Calculated properties

According to r2SCAN ΔSCF on r2SCAN+rVV10 geometries, a surface Cu atom (bonded to 9 Cu, and to Co of the adsorbate; level with the adsorbate-free surface's top heavy atom; one of 3 alike) beside the adsorbed product of the step Co(C5H5)(CO)* → Co(C5H5)* + CO* (earlier: CoCp(CO)2 dissociates at its bond to CO) on bare Cu(111) (coverage 1.14 per nm²) (remark: its lab check passed, but had no case like this; may be in another magnetic state; the product may have lower forms) has a Cu 2p3/2 core-level binding energy relative to E<sub>F</sub> (calibrated against one experimental peak) of 932.61 eV, a Cu 2p3/2 binding energy shift relative to the substrate peak of -0.19 eV, a Cu 2p3/2 initial-state shift vs. the substrate line of -0.06 eV and a screening component of the substrate-referenced copper 2p3/2 binding-energy shift of -0.13 eV.